Relaxed structures from a DFT study of an O vacancy near the interface of HfO2 on GaN(0001)

They can include metastable forms and reference structures, such as a clean host or a free molecule. Learned potentials proposed many of the starting structures, and made any amorphous part.

A periodic cell (Ga75H4Hf36N75O73), relaxed in r2SCAN:
263
Lattice="11.4785 0 0 -0.4415 11.47 0 0.3635 -0.1144 23.3649" pbc="T T T"
N 6.706 0.446 0.079
N 8.973 2.633 0.146
N 5.768 3.429 0.099
N 2.551 4.041 0.09
N 10.232 7.889 0.071
N 0.977 10.275 0.084
N 0.568 1.667 0.209
N 10.986 4.747 0.18
N 4.835 6.451 0.201
N 1.805 7.055 0.222
N 6.966 8.668 0.218
N 4.121 9.383 0.202
N 7.994 5.665 0.289
N 9.322 10.962 0.286
N 3.661 1.024 0.389
Ga 4.369 4.62 0.717
Ga 0.515 8.459 0.708
Ga 8.797 9.107 0.668
Ga 8.473 0.876 0.788
Ga 7.538 3.817 0.794
Ga 9.823 6.13 0.82
Ga 5.811 10.112 0.838
Ga 2.776 10.642 0.768
Ga 5.391 1.677 0.865
Ga 2.236 2.25 0.911
Ga 10.741 2.953 0.88
Ga 1.236 5.28 0.858
Ga -0.346 11.45 0.938
Ga 6.61 6.891 0.957
Ga 3.526 7.669 0.952
N 4.42 4.619 2.731
N 0.482 8.438 2.708
N 8.859 9.18 2.696
N 8.447 0.8 2.752
N 5.365 1.585 2.805
N 2.255 2.309 2.845
N 10.659 3.048 2.835
N 7.556 3.856 2.767
N 1.337 5.355 2.802
N 9.757 6.141 2.782
N 5.795 10.02 2.795
N 2.701 10.713 2.759
N 0.045 -0.011 2.852
N 6.645 6.898 2.862
N 3.548 7.676 2.865
Ga 6.691 0.316 3.427
Ga 3.595 1.025 3.404
Ga 8.876 2.573 3.417
Ga 5.775 3.38 3.397
Ga 2.683 4.104 3.425
Ga 11.057 4.848 3.437
Ga 8 5.63 3.433
Ga 4.866 6.378 3.435
Ga 1.763 7.153 3.413
Ga 10.19 7.941 3.372
Ga 7.111 8.713 3.398
Ga 4.031 9.474 3.419
Ga 0.95 10.187 3.416
Ga 9.292 10.95 3.394
Ga 0.488 1.782 3.465
N 10.184 7.934 5.347
N 6.676 0.29 5.374
N 3.58 1.037 5.361
N 0.472 1.801 5.407
N 8.867 2.573 5.381
N 5.78 3.36 5.356
N 2.68 4.111 5.38
N 11.059 4.865 5.396
N 7.985 5.64 5.386
N 4.884 6.402 5.383
N 1.78 7.158 5.373
N 7.105 8.7 5.362
N 4.021 9.458 5.372
N 0.926 10.205 5.373
N 9.298 10.974 5.356
Ga 11.506 0.007 5.992
Ga 8.438 0.785 6.013
Ga 5.348 1.565 5.973
Ga 2.249 2.313 5.979
Ga 10.626 3.082 6.03
Ga 7.546 3.855 6.003
Ga 4.451 4.62 5.994
Ga 1.346 5.378 6.013
Ga 9.747 6.158 6.013
Ga 6.654 6.923 6.003
Ga 3.552 7.678 5.991
Ga 0.459 8.43 6.011
Ga 8.864 9.2 6.015
Ga 5.784 9.972 5.998
Ga 2.692 10.723 5.994
N 11.502 0.021 7.946
N 5.352 1.561 7.92
N 2.241 2.317 7.925
N 4.455 4.625 7.937
N 5.772 9.972 7.95
N 2.684 10.724 7.942
N 8.436 0.78 7.971
N 10.625 3.087 8.005
N 7.55 3.859 7.961
N 1.341 5.377 7.979
N 9.737 6.158 7.976
N 6.646 6.933 7.969
N 3.543 7.679 7.952
N 0.45 8.429 7.968
N 8.863 9.209 7.975
Ga 3.582 1.05 8.523
Ga 2.695 4.096 8.534
Ga 6.659 0.279 8.579
Ga 0.49 1.79 8.576
Ga 8.846 2.562 8.599
Ga 5.775 3.343 8.551
Ga 11.045 4.888 8.621
Ga 7.968 5.655 8.595
Ga 4.871 6.413 8.578
Ga 1.784 7.17 8.593
Ga 10.163 7.934 8.646
Ga 7.097 8.723 8.624
Ga 4.014 9.457 8.585
Ga 0.908 10.221 8.558
Ga 9.317 10.979 8.638
N 3.594 1.058 10.447
N 6.659 0.288 10.527
N 0.513 1.789 10.544
N 5.773 3.35 10.491
N 2.721 4.085 10.476
N 4.84 6.421 10.536
N 4.006 9.461 10.544
N 0.909 10.223 10.494
N 8.83 2.554 10.583
N 11.034 4.888 10.62
N 7.943 5.667 10.553
N 1.76 7.155 10.569
N 10.154 7.935 10.607
N 7.085 8.755 10.577
N 9.335 10.991 10.603
Ga 5.342 1.572 11.131
Ga 2.3 2.307 11.077
Ga 10.635 3.06 11.067
Ga 7.506 3.877 11.107
Ga 4.473 4.619 11.116
Ga 1.384 5.32 11.073
Ga 6.619 6.973 11.123
Ga 0.44 8.478 11.135
Ga 2.677 10.76 11.057
Ga 11.548 -0.002 11.238
Ga 8.405 0.73 11.181
Ga 3.521 7.699 11.182
Ga 5.745 10.024 11.235
Ga 9.675 6.178 11.306
Ga 8.847 9.215 11.347
O 5.251 1.521 12.929
O 10.571 2.726 12.898
O 1.8 5.204 12.9
O 6.314 7.034 12.947
H 8.826 9.298 12.895
O 2.551 11.009 12.853
O 2.368 2.423 12.986
O 7.493 3.864 13
O 4.628 4.492 13.003
O 0.631 8.581 13.013
O 0.347 -0.014 13.098
O 8.293 0.675 13.109
O 9.361 6.268 13.108
O 3.35 7.839 13.067
O 5.616 10.129 13.103
Hf 8.768 2.57 13.874
Hf 1.503 6.989 13.9
Hf 0.552 1.771 14.043
Hf 3.032 4.028 14.129
Hf 5.149 8.312 14.092
Hf 3.973 0.774 14.167
Hf 6.278 5.282 14.161
Hf 1.336 10.127 14.348
Hf 7.012 11.122 14.694
O 11.472 6.009 14.905
O 4.812 6.425 14.883
O 6.918 9.057 14.878
Hf 9.433 6.113 15.04
O 1.963 0.723 15.087
O 9.398 4.011 15.079
O 3.232 10.381 15.133
O 10.458 1.623 15.328
O 1.363 3.263 15.271
O 2.497 5.683 15.326
O 3.949 2.538 15.42
O 5.648 0.458 15.491
O 7.452 6.351 15.502
O 1.609 8.19 15.489
O 7.862 1.752 15.571
O 6.257 4.021 15.705
O -0.083 10.084 15.756
O 8.614 10.663 15.881
O 4.538 8.544 16.116
O 9.666 7.879 16.188
Hf 0.811 4.905 16.444
Hf 3.647 6.87 16.588
Hf 7.842 8.733 16.621
Hf 10.741 0.052 16.688
Hf 5.939 2.254 16.704
Hf 9.234 2.962 16.918
Hf 4.322 10.489 16.883
Hf 2.537 2.15 17.059
O 9.125 5.16 17.134
Hf 0.047 8.492 17.134
O 6.358 10.174 17.09
O 4.882 5.517 17.241
O 0.801 1.242 17.479
O 2.411 4.269 17.46
Hf 6.977 5.312 17.549
O 11.145 3.704 17.572
O 0.247 6.425 17.628
O 3.489 0.456 17.686
O 7.439 3.194 17.766
O 7.039 7.373 17.929
O 1.764 8.963 17.978
O 9.815 1.321 18.057
O 4.429 2.805 18.105
O 5.956 0.732 18.234
O 10.62 10.085 18.166
O 3.253 6.783 18.634
O 8.197 9.509 18.681
O 4.446 9.663 18.754
Hf 3.811 4.78 18.898
Hf 10.193 5.475 18.874
Hf 11.512 2.197 19.176
Hf 6.385 10.491 19.159
O 2.166 2.466 19.291
O 5.861 4.834 19.26
O 8.23 5.622 19.334
O 10.092 7.525 19.259
Hf 4.3 1.121 19.604
Hf 2.84 8.728 19.565
O 10.014 3.558 19.677
Hf 7.925 7.584 19.801
Hf 9.654 10.408 19.929
O 11.385 0.55 20.349
O 8.345 0.113 20.386
O 1.865 4.966 20.381
O 2.468 10.568 20.354
O 6.41 8.889 20.459
O 5.702 -0.003 20.689
O 5.573 2.45 20.652
O 1.388 7.615 20.807
O 11.315 9.735 21.027
Hf 6.252 4.398 21.118
O 4.128 4.685 21.078
O 10.287 5.742 21.12
O 4.003 7.71 21.07
O 9.044 8.798 21.125
O 2.991 1.39 21.345
O 0.283 2.926 21.251
O 7.964 3.274 21.311
O 6.862 6.471 21.336
Hf 10.851 7.749 21.258
Hf 2.221 3.251 21.421
Hf 7.082 1.275 21.456
Hf 1.084 11.259 21.519
Hf 2.722 6.335 21.62
Hf 10.007 3.826 21.706
Hf 5.738 8.025 22.097
H 9.743 10.899 22.636
H 3.968 0.997 22.733
H 8.238 5.778 22.662

A periodic cell (Ga150H8Hf72N150O145, charge +2), relaxed in HSE06:
525
Lattice="11.037 11.47 0 -11.92 11.47 0 0.3635 -0.1144 23.3649" pbc="T T T"
N -2.505 2.606 0.149
N 2.582 3.978 0.113
N 4.885 6.385 0.13
N -1.225 7.863 0.102
N -10.498 10.245 0.123
N 1.001 10.242 0.111
N -5.199 11.886 0.096
N 6.281 11.89 0.088
N -2.955 14.058 0.072
N -6.128 14.839 0.067
N 5.337 14.876 0.116
N 2.111 15.468 0.124
N -0.929 16.187 0.142
N -1.68 19.334 0.113
N 0.594 1.639 0.22
N -0.486 4.707 0.186
N -6.623 6.405 0.195
N 1.839 7.011 0.188
N -4.493 8.633 0.227
N 6.985 8.63 0.218
N -7.339 9.339 0.215
N 4.158 9.338 0.212
N 0.141 13.065 0.171
N 1.366 18.495 0.231
N -3.468 5.635 0.297
N -2.14 10.919 0.321
N 9.333 10.935 0.315
N -3.914 17.1 0.28
N -8.256 12.452 0.36
N 3.235 12.452 0.396
Ga 4.383 4.562 0.719
Ga 0.553 8.416 0.72
Ga -2.664 9.069 0.717
Ga 0.085 19.907 0.745
Ga -3.113 20.555 0.708
Ga -3.921 3.787 0.815
Ga 1.265 5.241 0.835
Ga -1.637 6.096 0.839
Ga -5.649 10.076 0.847
Ga 5.832 10.075 0.848
Ga -8.693 10.602 0.769
Ga 2.804 10.594 0.784
Ga -3.431 12.305 0.791
Ga 8.046 12.319 0.805
Ga -1.179 14.378 0.821
Ga -4.362 15.251 0.776
Ga 3.932 16.054 0.753
Ga -2.091 17.562 0.825
Ga -0.731 2.917 0.886
Ga 3.556 7.611 0.919
Ga -6.529 13.094 0.87
Ga 4.964 13.11 0.878
Ga -9.66 13.68 0.931
Ga 1.803 13.665 0.918
Ga 0.796 16.717 0.866
Ga -4.848 6.859 0.969
Ga -11.811 11.423 0.96
Ga -0.332 11.392 0.976
Ga -5.285 18.325 0.958
Ga 3.1 19.097 0.958
N 4.446 4.579 2.719
N 0.511 8.395 2.717
N -2.598 9.138 2.722
N -4.344 15.284 2.748
N 3.994 16.049 2.747
N 0.058 19.872 2.728
N -3.046 20.615 2.716
N -0.803 3.012 2.84
N -3.905 3.821 2.782
N 1.357 5.318 2.79
N -1.701 6.103 2.795
N 3.576 7.626 2.838
N -5.663 9.981 2.799
N 5.818 9.983 2.802
N -8.757 10.677 2.758
N 2.727 10.669 2.769
N -3.449 12.234 2.751
N 8.022 12.238 2.767
N -6.543 13.017 2.8
N 4.94 13.018 2.813
N 1.826 13.733 2.843
N -1.243 14.474 2.788
N 0.908 16.786 2.801
N -2.146 17.57 2.779
N -4.816 6.859 2.871
N -0.372 11.418 2.873
N -9.645 13.738 2.857
N -5.258 18.329 2.856
N 3.124 19.103 2.866
N -0.822 22.898 2.87
Ga -2.581 2.539 3.432
Ga 2.702 4.068 3.42
Ga -0.396 4.81 3.44
Ga -3.457 5.594 3.445
Ga 4.887 6.337 3.435
Ga 1.793 7.108 3.413
Ga -1.258 7.897 3.386
Ga -4.35 8.674 3.41
Ga 7.126 8.674 3.409
Ga -7.43 9.437 3.414
Ga 4.056 9.423 3.417
Ga 0.978 10.141 3.429
Ga -10.509 10.156 3.423
Ga -2.167 10.914 3.404
Ga 9.309 10.918 3.408
Ga 6.268 11.747 3.437
Ga -5.209 11.75 3.419
Ga -8.309 12.455 3.412
Ga 3.172 12.451 3.412
Ga -3.02 14.007 3.405
Ga -6.123 14.811 3.39
Ga 5.354 14.81 3.409
Ga 2.253 15.53 3.426
Ga -0.85 16.271 3.426
Ga -3.904 17.059 3.425
Ga 4.444 17.811 3.444
Ga 1.339 18.584 3.418
Ga -1.713 19.37 3.38
Ga 0.505 1.751 3.477
Ga 0.059 13.218 3.464
N -6.117 14.793 5.346
N -1.716 19.364 5.349
N 0.494 1.77 5.416
N 2.703 4.078 5.377
N -0.394 4.828 5.403
N -3.469 5.6 5.398
N 4.906 6.362 5.38
N 1.806 7.118 5.379
N -1.264 7.889 5.359
N -4.348 8.661 5.37
N 7.125 8.658 5.368
N -7.438 9.421 5.363
N 4.043 9.411 5.372
N 0.95 10.161 5.384
N -2.153 10.935 5.359
N 9.319 10.936 5.366
N -5.217 11.724 5.361
N 6.256 11.717 5.382
N -8.318 12.469 5.36
N 3.16 12.464 5.366
N 0.053 13.235 5.402
N -3.025 14.006 5.367
N 8.451 14.006 5.397
N 5.361 14.786 5.364
N 2.26 15.538 5.378
N -0.839 16.292 5.383
N -3.914 17.071 5.375
N 4.465 17.832 5.389
N 1.359 18.589 5.373
N 0.507 21.641 5.378
Ga 2.274 2.279 5.979
Ga -0.825 3.05 6.045
Ga 4.472 4.582 5.992
Ga 1.37 5.339 6.022
Ga -1.704 6.116 6.025
Ga -4.801 6.883 6.002
Ga 6.675 6.879 6.002
Ga 3.576 7.635 6.002
Ga 0.487 8.386 6.026
Ga -2.582 9.159 6.01
Ga 8.884 9.16 6.015
Ga -5.675 9.939 5.981
Ga 5.804 9.928 6.003
Ga -8.762 10.688 5.992
Ga 2.717 10.678 5.998
Ga -0.386 11.439 5.992
Ga 11.087 11.445 5.994
Ga -3.457 12.218 6
Ga 8.017 12.216 6.02
Ga -6.549 12.996 5.958
Ga 4.928 12.99 5.979
Ga 1.83 13.74 5.98
Ga -1.268 14.514 6.024
Ga -4.348 15.285 5.989
Ga 7.127 15.283 6.01
Ga 4.031 16.047 5.991
Ga 0.925 16.807 6.004
Ga -2.151 17.587 6.002
Ga 3.131 19.114 5.982
Ga 0.038 19.864 6.006
N 2.274 2.284 7.922
N 4.478 4.587 7.935
N -5.686 9.942 7.927
N -8.765 10.693 7.94
N 2.708 10.681 7.948
N -0.383 11.457 7.946
N 11.086 11.464 7.945
N -6.541 12.989 7.897
N 4.934 12.981 7.927
N 1.83 13.744 7.928
N -4.337 15.287 7.944
N 4.042 16.049 7.935
N 3.125 19.119 7.941
N -0.821 3.06 8.028
N 1.36 5.341 7.995
N -1.72 6.115 7.997
N -4.808 6.896 7.971
N 6.669 6.886 7.966
N 3.567 7.636 7.967
N 0.472 8.387 7.992
N -2.574 9.169 7.969
N 8.883 9.169 7.974
N 5.794 9.925 7.955
N -3.452 12.209 7.957
N 8.017 12.21 7.979
N -1.258 14.521 7.994
N 7.13 15.284 7.97
N 0.928 16.81 7.97
N -2.156 17.588 7.963
N 0.03 19.865 7.962
Ga 2.717 4.058 8.541
Ga -8.305 12.491 8.521
Ga 3.167 12.473 8.527
Ga -6.117 14.766 8.518
Ga 2.278 15.527 8.521
Ga 4.444 17.845 8.545
Ga 0.494 21.662 8.539
Ga 0.53 1.759 8.582
Ga -3.492 5.608 8.589
Ga 4.899 6.369 8.586
Ga 1.809 7.127 8.61
Ga -4.351 8.706 8.575
Ga 7.12 8.673 8.623
Ga -7.436 9.425 8.573
Ga 4.037 9.416 8.592
Ga 0.934 10.185 8.567
Ga -2.126 10.942 8.621
Ga 9.347 10.939 8.629
Ga -5.233 11.716 8.556
Ga 6.242 11.698 8.584
Ga 0.077 13.225 8.574
Ga -3.035 13.991 8.572
Ga 8.438 13.99 8.595
Ga 5.357 14.76 8.55
Ga -0.847 16.324 8.608
Ga -3.922 17.083 8.579
Ga 1.367 18.606 8.573
Ga -1.736 19.365 8.632
Ga -0.406 4.861 8.658
Ga -1.295 7.888 8.664
N -8.277 12.502 10.445
N -6.107 14.758 10.444
N 0.568 1.766 10.55
N 2.746 4.051 10.48
N -4.356 8.756 10.517
N -7.437 9.428 10.541
N 0.929 10.191 10.511
N -5.22 11.72 10.5
N 6.245 11.692 10.537
N 3.18 12.482 10.456
N 5.355 14.754 10.499
N 2.313 15.518 10.467
N -3.941 17.083 10.537
N 4.413 17.855 10.508
N 1.349 18.595 10.549
N 0.5 21.669 10.47
N -3.552 5.618 10.561
N 4.871 6.373 10.556
N 1.782 7.118 10.598
N -1.315 7.878 10.647
N 7.109 8.69 10.578
N 4.023 9.423 10.553
N -2.099 10.954 10.588
N 9.373 10.95 10.595
N 0.107 13.233 10.553
N -3.033 13.979 10.552
N 8.429 13.98 10.581
N -0.847 16.329 10.608
N -1.743 19.365 10.594
N -0.424 4.877 10.693
Ga -4.857 6.998 10.999
Ga -8.771 10.736 11.034
Ga -4.378 15.283 11.04
Ga 2.364 2.279 11.125
Ga -0.8 3.022 11.064
Ga 4.513 4.547 11.091
Ga 1.437 5.281 11.125
Ga 6.659 6.908 11.13
Ga 0.458 8.444 11.136
Ga 2.7 10.72 11.083
Ga -3.475 12.165 11.133
Ga -6.528 12.999 11.133
Ga 4.929 12.971 11.146
Ga 1.897 13.743 11.064
Ga -1.249 14.508 11.059
Ga 7.091 15.271 11.096
Ga 4.064 16.048 11.077
Ga 0.979 16.763 11.05
Ga 0.024 19.923 11.085
Ga 3.549 7.661 11.181
Ga 5.769 9.948 11.244
Ga -5.696 9.997 11.21
Ga -0.344 11.449 11.243
Ga 11.146 11.446 11.217
Ga 7.997 12.153 11.157
Ga 3.104 19.14 11.163
Ga -2.613 9.196 11.328
Ga 8.872 9.175 11.326
Ga -2.216 17.607 11.297
Ga -1.848 6.139 11.36
O -5.185 7.233 12.835
O -8.913 11.008 12.825
O -0.836 2.692 12.889
O 2.005 5.229 12.947
H -2.676 9.276 12.883
H 8.813 9.282 12.886
O 2.535 11.017 12.877
O -6.533 12.835 12.937
O -1.298 14.237 12.914
O -4.398 15.2 12.92
O -7.137 15.711 12.921
O 1.439 16.671 12.874
O 0.214 20.053 12.948
O 2.502 2.402 13.021
O 6.418 6.902 12.981
O 0.636 8.59 13.019
O 4.843 12.85 12.951
O 1.991 13.9 12.99
O 7.082 15.251 13.01
O 4.298 15.991 12.992
O 3.371 7.85 13.075
O 5.67 9.95 13.115
O -5.782 10.099 13.094
O -11.52 11.469 13.08
O -0.092 11.503 13.126
O -3.56 12.098 13.057
O 7.875 12.109 13.082
O -2.533 17.693 13.1
O 2.924 19.277 13.059
O -2.487 6.208 13.154
Hf -5.03 5.515 13.766
Hf 1.528 6.997 13.9
Hf -3.108 13.975 13.854
Hf 8.401 13.97 13.876
Hf 1.075 18.472 13.867
Hf 0.682 1.798 13.995
Hf 0.181 13.308 14.034
Hf -7.927 12.251 14.135
Hf 2.651 15.525 14.102
Hf -5.516 16.581 14.097
Hf 5.134 8.02 14.154
Hf -6.449 8.423 14.164
Hf 3.534 12.209 14.213
Hf 3.306 4.24 14.267
Hf -10.167 10.137 14.288
Hf 1.277 10.142 14.347
O 4.693 6.047 14.615
Hf 6.941 11.005 14.557
Hf -4.508 11.148 14.604
O -0.075 5.977 14.742
O -6.451 6.454 14.835
O -0.404 17.422 14.827
O 6.811 8.965 14.973
O -4.628 9.053 15.001
O -8.179 10.292 15.021
Hf -2.432 17.587 15.042
O -1.906 3.98 15.071
Hf -2.081 6.071 15.077
O 3.158 10.348 15.15
O -9.906 12.171 15.104
O 1.521 12.224 15.109
O -2.848 15.501 15.07
O 1.493 3.279 15.214
O -0.996 1.625 15.284
O 1.044 14.782 15.261
O 2.121 17.217 15.267
O 2.409 5.812 15.423
O -4.149 13.151 15.448
O -1.417 13.216 15.374
O -7.915 13.973 15.428
O 3.656 14.03 15.446
O 1.019 19.73 15.402
O -4.077 5.677 15.485
O 1.503 8.187 15.506
O -6.302 11.849 15.55
O 5.225 11.785 15.516
O 7.341 13.324 15.511
O -4.445 17.704 15.554
O -0.552 21.631 15.713
O -0.116 10.07 15.802
O -5.863 15.532 15.77
O 8.524 10.686 15.853
O -2.883 10.76 15.891
O 4.343 8.323 16.128
O -1.87 7.855 16.202
O -7.06 8.448 16.187
O -2.239 19.344 16.202
Hf 0.732 4.821 16.293
Hf 0.378 16.452 16.465
Hf 3.438 18.059 16.578
Hf 7.866 8.781 16.651
Hf -3.599 8.976 16.712
Hf -1.11 11.585 16.716
Hf 10.27 11.557 16.658
Hf -5.869 13.681 16.679
Hf 5.458 13.504 16.844
Hf -2.225 3 16.866
Hf 3.068 7.061 16.945
Hf 4.276 10.313 16.85
Hf -7.25 10.405 16.891
Hf -2.47 14.558 16.919
O -1.926 16.597 16.923
Hf -9.357 13.626 17.012
Hf 2.1 13.686 17.086
O 4.67 16.655 17.105
Hf -0.309 20.034 17.081
O -2.26 5.186 17.16
Hf -0.042 8.473 17.188
O 6.264 10.087 17.176
O -5.222 10.155 17.209
O 4.662 5.777 17.294
O 2.379 4.283 17.381
O 2.13 15.858 17.387
Hf -5.205 16.876 17.431
O 0.814 1.269 17.465
O 0.376 6.413 17.512
O 6.893 14.795 17.477
O -0.353 14.935 17.538
O -0.321 3.702 17.571
O 3.25 11.999 17.578
O 0.499 12.537 17.57
O -4.331 14.85 17.558
Hf -4.383 5.378 17.688
O -8.383 11.954 17.721
O 0.063 18.014 17.685
O -4.363 7.429 17.862
O 6.94 7.439 17.885
O 1.941 8.713 17.902
O 1.418 20.542 17.919
O 9.342 12.855 18.008
O -2.025 12.845 18.063
O -7.481 14.276 18.082
O -1.313 21.581 18.119
O -0.865 10.106 18.195
O 4.023 14.252 18.177
O -5.812 12.351 18.323
O 5.701 12.286 18.351
O 3.068 18.189 18.595
O 8.204 9.502 18.68
O -3.29 9.596 18.745
Hf 3.816 4.701 18.826
O 4.381 9.74 18.812
O -7.063 9.783 18.844
Hf -1.175 5.52 18.893
Hf -1.559 17.115 18.879
O -3.541 17.195 18.869
O 3.061 6.657 19.003
Hf 3.43 16.168 18.956
Hf 0.035 2.216 19.17
O -1.208 7.587 19.168
Hf 6.383 10.448 19.202
Hf -5.116 10.552 19.233
Hf -0.325 13.678 19.186
O -6.054 16.283 19.232
O 2.099 2.711 19.326
O -3.151 5.709 19.337
O 1.818 13.97 19.27
O -1.744 19.089 19.268
O 5.464 16.355 19.355
Hf -8.61 8.683 19.535
Hf -7.521 12.657 19.599
O -1.796 15.134 19.559
O -1.423 3.627 19.689
Hf 2.822 8.814 19.715
Hf 3.868 12.573 19.652
Hf -3.965 19.03 19.72
Hf -3.553 7.635 19.818
Hf 9.679 10.385 19.919
Hf -1.813 10.468 19.985
O -0.021 0.485 20.23
O 2.367 10.667 20.311
O 6.423 8.832 20.429
O 7.927 11.549 20.403
O -0.522 12.042 20.39
O 1.465 16.43 20.359
O -5.081 8.883 20.467
O -9.047 10.343 20.531
O -3.547 11.63 20.472
O 5.27 11.448 20.722
O -6.188 11.54 20.747
O 5.147 13.899 20.692
O -6.334 13.968 20.676
O 1.465 5.012 20.806
O 0.929 19.051 20.775
O 1.37 7.768 20.873
O 3.984 4.673 20.969
O -1.246 5.808 21.123
O -7.469 7.669 21.077
O 4 7.839 21.118
O -2.421 8.77 21.089
Hf -5.74 15.885 21.144
O 3.672 16.084 21.127
O -1.695 17.255 21.096
O -2.903 20.216 21.102
O -0.68 21.223 21.142
O -0.231 9.802 21.157
O -8.952 12.824 21.229
O -0.129 14.418 21.222
Hf 5.797 15.85 21.235
O -4.994 17.892 21.216
O 0.185 2.765 21.292
O -4.583 6.473 21.337
Hf -0.622 7.768 21.305
O 7.528 14.75 21.319
O -3.954 14.856 21.255
Hf -1.084 19.257 21.326
O 2.569 12.885 21.358
Hf 2.112 3.229 21.467
Hf 2.684 6.349 21.534
Hf -10.381 11.238 21.541
Hf 6.672 12.726 21.471
Hf -4.801 12.816 21.523
Hf 1.825 14.742 21.459
Hf 1.039 11.329 21.608
Hf -1.902 15.322 21.633
Hf 2.257 17.817 21.625
Hf -1.457 3.847 21.724
Hf -5.736 7.993 22.116
Hf 5.78 7.983 22.088
H -3.213 5.767 22.675
H -1.694 10.823 22.676
H 9.762 10.849 22.668
H -7.949 12.429 22.707
H 3.553 12.428 22.745
H -3.663 17.21 22.654
